DFT results

PBEsol ΔSCF on r²SCAN+rVV10 geometries predicts that a surface Ti atom (bonded to 5 N, and to 2 N of the adsorbate; 0.2 Å above the adsorbate-free surface's top heavy atom) beside intact adsorbed N2O on bare TiN(100) (coverage 0.86 per nm²) (remark: its lab check passed, but had no case like this; its calibration, in a metal, may not carry over; at best metastable, as a reacted form is lower) has a Ti 2p3/2 core-level binding energy (CLBE, Fermi-level reference, aligned to one measured peak) of 454.99 eV.

PBEsol ΔSCF on r²SCAN+rVV10 geometries gives a bare TiSi₂ (001) substrate (C54 phase) (remark: its lab check passed, but had no case like this; the thin slab distorts; the surface is metastable, as it has a lower form; its calibration, in a metal, may not carry over) a bulk Ti 2p3/2 binding energy (interior line, referenced to the Fermi level, calibrated to one measured line) of 453.36 eV.